Calculated properties

Compound & Case & Functional & Remark & Result \\
\hline
hydroxylated hexagonal (wurtzite) ZnO(10-10) with terminal OH at 3.0, bridging OH at 3.0 and H2O at 3.0 per nm² & N atom (in C6H18N3Sn; bonded to 2 C and Sn; one of 2 alike) of the adsorbed product of the step O-H* + Sn(NMe2)4 → O-Sn(NMe2)3* + HNMe2, adsorption density 0.75 nm⁻² & HSE06 ΔSCF on r²SCAN+rVV10 geometries & not checked against measurements; the product may have lower forms & N 1s binding energy shift with respect to N bound to 2 C and one Sn in gas-phase TDMASn -1.08 eV \\
the aqueous cleavage of the Si-Sb bond of SiH2(OH)-SbH2 (a cluster model of antimony-doped silicon) by HF with H3O⁺ & 3 further explicit waters, etchant at 1 mol/L, its parts already together, associative path & r²SCAN-D4/SMD//B3LYP-D4 & this method missed its lab check & overall free-energy barrier ΔG‡ (25 °C, largest climb from the reactants or any earlier minimum) 78.3 kJ mol⁻¹; log10 of the pseudo-first-order Eyring rate constant per bond in s⁻¹ at 25 °C and 1 mol/L preassociated etchant -0.9 \\
CoSi2 & open step along [11-2] on the (111) surface, fluorite structure, unreconstructed, terrace ending in a whole Si-Co-Si layer, one layer high, from the vicinal (597) surface with terraces 13.2 Å wide, third lowest-energy edge termination in PBEsol at midway chemical potentials, whose least coordinated atom is Co with 4 neighbours, with 1 fewer Si atom per period than the crystal and its terraces would have, mean over the Co atoms with 7 neighbours within 2.76 Å & DFT-PBEsol & - & outward relaxation perpendicular to the vicinal surface relative to the bulk-terminated position 0.03 angstrom; mean signed deviation of bond lengths from their bulk values -0.4 %; centre of gravity of the occupied d states referenced to the Fermi energy -2.16 eV \\
HCOO adsorbed on the (211) face of rhodium after preadsorption of 1.7 C5H4CH3 groups per nm² & cell cross-section 1.78 nm^2 & r²SCAN+rVV10//rev-vdW-DF2 & the same calculation in rev-vdW-DF2 missed its lab check on clean surfaces; the layer has a lower arrangement that the search missed; the slab's lower magnetic state isn't used & formation energy referenced to gas-phase H2O, CH4 and H2 0.65 eV \\
clean (-111)-oriented monoclinic HfO2 surface & Si atom (bonded to 4 F, and to O of the surface) of intact adsorbed SiF4, adsorption density 0.76 nm⁻² & HSE06 ΔSCF on r²SCAN+rVV10 geometries & not checked against measurements; at best metastable, as a reacted form is lower & E_B(Si 2p3/2) − E_B(Si 2p3/2 of Si bonded to 4 F in gas-phase SiF4) -2.97 eV \\
H3O⁺-mediated hydrolysis of the Si–C bond of the SiC or SiCO model cluster SiF3-CH2CH2SiH3 in water & microsolvated by 3 extra waters, 1 mol/L etchant, associative route & LC-ωPBE-D3(BJ)/SMD//B3LYP-D4 & this method missed its lab check; probably too high, as the hydronium must stay beside the bond & free energy of the pre-reaction complex with respect to the isolated reactants at 25 °C 40.8 kJ mol⁻¹; ΔG(separated reactants → intermediate adduct) at 25 °C 67.3 kJ mol⁻¹; Gibbs energy of the second transition state relative to the separated reactants (Si-O forms, Si-C breaks and 2 H transfers, 25 °C) 179.0 kJ/mol; Gibbs energy ΔG of the post-reactive complex relative to the reactants at infinite separation (25 °C) -30.2 kJ mol⁻¹ \\
amorphous In-Ga-Zn oxide (In:Ga:Zn = 2:1:3) & O atom (neighbours Zn at 1.95 Å (which has 4 O), Zn at 1.96 Å (4 O), Zn at 1.96 Å (4 O), In at 2.39 Å (6 O)), defect-free, quenched sample 3, 1 eV broadening, energy scale calibrated to ZnO's measured peak & r²SCAN with a full core hole & not checked against measurements; a learned potential made the glass & O K-edge absorption cross section at the 1st of 4 peaks 0.90 Mb; O K-edge XANES peak height (absolute cross section, 2nd of 4 peaks) 0.95 Mb; absolute height of the 3rd of 4 oxygen K-edge absorption peaks 0.87 Mb; absolute height of the 4th of 4 oxygen K-edge XAS peaks 0.40 Mb \\
product complex of the gas-phase protolysis Mo(N(CH3)2)4 + CH3CH(CH3)OH → Mo(CH3CH(CH3)O)(N(CH3)2)3 + HN(CH3)2 & total electron spin 0 & r²SCAN-D4//ωB97X-D3(BJ) & not checked against measurements & enthalpy relative to the separated reactants at 298 K -54.8 kJ mol⁻¹ \\
MgO & lithium–sodium complex (Li_Mg–Na_Mg), charge -1, spin 1/2, about Cs symmetry, nucleus: Mg with 6 O at 2.03 to 2.14 Å, 2.03 Å from the atom with the most spin & DD-PBE0 on HSE06 geometries & HSE06, which gave the structure, may spread the hole too far; the isotropic part lacks core polarization & ²⁵Mg Fermi contact term a_iso 3.98 MHz; b(²⁵Mg) = (A∥ − a)/2 -0.54 MHz \\
clean GaN(10-10) & one impact of a neutral 15 eV Ar atom, incident along the normal, aimed at a point 0.1 Å from the middle of the widest gap between the top atoms, on a line that passes 1.64 Å from N at the top and 1.73 Å from Ga 0.3 Å below the top, slab at 0 K, at the moment of the greatest force on the projectile & RPBE on r²SCAN geometries & not checked against measurements; one trajectory, not a mean & potential energy relative to the slab at rest and the projectile at infinity 10.91 eV \\
single oxygen vacancy near the interface between (100)-oriented orthorhombic HfO2 and the amorphous SiO2 beneath it & within a-SiO2, 3.3 Å beyond interface 2, first shell of 2 Si & HISS & one site in one model; the same calculation in HSE06 missed its lab check & effective Hubbard correlation energy U of the defect at charge +1 -1.42 eV \\
amorphous 2:1:2 indium-gallium-zinc oxide & In atom (bonded to 6 O; 3.21 Å from the defect) at an O vacancy holding two H (charge +2; as one H on metal and a hydroxyl; the missing O was bonded to 2 In and 1 Zn; nearest metals In at 1.8 Å, Zn at 2.5 Å, Zn at 2.7 Å, In at 2.8 Å and Zn at 3.2 Å) & DFT-r2SCAN & not checked against measurements; a learned potential made the glass; the structure isn't a minimum in HSE06; includes a lasting rearrangement of the glass; without the cell's charged background, about 0.2 eV higher per unit of positive charge; with the core hole its sign may differ & initial-state In 1s core-level binding energy shift relative to the In average in the defect-free film 0.28 eV; In 1s binding energy shift in the initial-state approximation, relative to the same atom without the defect 0.00 eV \\
amorphous 1:4:1 indium-gallium-zinc oxide & Zn atom (bonded to 4 O; to 5 O without the defect; 1.99 Å from the defect) at an O vacancy (charge +2; the missing O was bonded to 2 Ga and 1 Zn; nearest metals Zn at 2.0 Å, Ga at 2.3 Å, Ga at 2.6 Å, In at 3.0 Å and Ga at 3.7 Å) & LAK on r²SCAN geometries & such values missed their lab check; a learned potential made the glass; includes a lasting rearrangement of the glass & nuclear quadrupole coupling constant C_Q of ⁶⁷Zn -15.6 MHz \\
elementary step *SiHF → *SiH + *F on the Ni/Si-terminated (010) facet of NiSi in the cell setting with b < a < c & - & optB88-vdW//rev-vdW-DF2 & the same calculation in rev-vdW-DF2 missed its lab check; the barrier may be far too high, as the top wasn't joined to the reactant; no saddle, as the path falls straight to the products & maximum energy along the proposed reaction path, relative to the adsorbed reactant 0.40 eV \\
a Si dangling bond (backed by three O) near the interface of SiO2 on Si0.5Ge0.5(001) strained to Si & 3.6 Å into the amorphous SiO2 from interface 2, total charge 0, reaction: Si-Cl + H2O → Si-OH + HCl & RPBE & one path at one site in one model; not checked against measurements & reverse reaction barrier 1.25 eV \\
AlN & boron–silicon complex (B_Al–Si_Al), charge -1, C1 symmetry, local vibrational mode: the 3rd highest of 4, mostly of atoms other than the defect's Si and B, in a phonon gap & DFT-r2SCAN & its lab check passed, but had no case like this & harmonic vibrational frequency shift on substituting ¹⁰B for the defect's ¹¹B 0.8 cm-1 \\